Crystal, System, Functional, q_Bader(O) averaged over 2 atoms 2.0 Å from the defect center [e], Bader effective charge of an individual O atom at a distance of 2.1 Å from the defect center [e], q_Bader(In) averaged over 2 atoms 2.6 Å from the defect center [e], Bader effective charge of an individual In atom at a distance of 2.7 Å from the defect center [e], Bader effective charge of an individual O atom at a distance of 2.8 Å from the defect center [e], Bader effective charge of an individual O atom at a distance of 3.2 Å from the defect center [e]
cubic In2O3, "Ga incorporated on the In sublattice complexed with F incorporated on the O sublattice, +1 charge state, on the indium site with 6 oxygen neighbors between 2.13 and 2.23 Å", r²SCAN, -1.29, -1.29, 1.96, 1.95, -1.29, -1.30